According to PBEsol, Cu1 Mg1 O2 in #187 has an E_f of -1.6 eV/atom. According to SevenNet-l3i5+D3(BJ) (machine-learned potential), Ga1 In1 Se2 in #160 has an E_f of -0.5 eV/atom. According to MS2, Cd1 S1 Se1 Sn1 in #123 (remark: doubtful: it includes the strain energy of another functional's geometry) has an E_f of -0.4 eV/atom. At the PBE level, Mo1 O6 Re1 in #90 (remark: doubtful: it includes the strain energy of another functional's geometry) shows an E_f of -1.8 eV/atom. At the SevenNet-l3i5 (machine-learned potential) level, Mn1 Ni2 in #139 (remark: not the ground state) shows an E_f of -0.1 eV/atom. At the LAK level, Ge1 Ni5 Pd1 Si5 in #25 (remark: doubtful: it includes the strain energy of another functional's geometry) shows an E_f of -0.2 eV/atom. According to MACE-MPA-0 (machine-learned potential), Na3TaNb2O9 in Amm2 has an E_f of -2.6 eV/atom. At the PET-OMat-S (machine-learned potential) level, S1 Se2 Te1 Zn4 in #156 shows an E_f of -0.6 eV/atom. According to PBE, O8 Pb1 Sr1 Y4 in #38 has an E_f of -3.0 eV/atom. At the PBEsol level, Ag2 Au1 Sn1 in #216 shows an E_f of -0.1 eV/atom. At the LDA level, Hf1 O6 Sr2 Ta1 in #12 shows an E_f of -3.7 eV/atom. At the rSCAN level, Ba2 Mo1 O6 Ti1 in #225 (remark: doubtful: it includes the strain energy of another functional's geometry) shows an E_f of -3.0 eV/atom. At the MACE-MPA-0+D3(BJ) (machine-learned potential) level, Co2 Ge1 Si1 in #4 shows an E_f of -0.5 eV/atom. At the PBEsol level, Al2 As3 Ga2 N1 in #38 shows an E_f of -0.3 eV/atom. According to PBEsol, Cd1 Mg1 S1 Se1 in #25 has an E_f of -1.0 eV/atom. At the PBEsol level, Br3 Cd2 Ge2 N3 in #146 shows an E_f of -0.1 eV/atom. According to MACE-MPA-0 (machine-learned potential), Al1 B1 N2 in #156 has an E_f of -1.0 eV/atom. According to AM05, half-Heusler TiRuSb has an E_f of -0.4 eV/atom. According to PBE+D3(BJ), W2Se3Te in P-6m2 (P3m1 order with 15% unlike pairs) has an E_f of -0.4 eV/atom. At the LDA level, Nb1 O4 Y1 in #115 shows an E_f of -3.3 eV/atom. At the SevenNet-0 (machine-learned potential) level, Bi1 In1 O6 Sc2 in #8 shows an E_f of -2.4 eV/atom. At the PET-MAD-S 1.6 (machine-learned potential) level, Ga4 Se3 Te1 in #164 (ordering with P-3m1 symmetry, 17% of pairs unlike) (remark: doubtful: it includes the strain energy of another functional's geometry) shows an E_f of -0.6 eV/atom. According to SCAN, Hf1 O6 Ti1 Zr1 in #156 (remark: doubtful: it includes the strain energy of another functional's geometry) has an E_f of -3.6 eV/atom. At the optB86b-vdW level, As1 Ga1 In2 N2 in #156 shows an E_f of -0.1 eV/atom.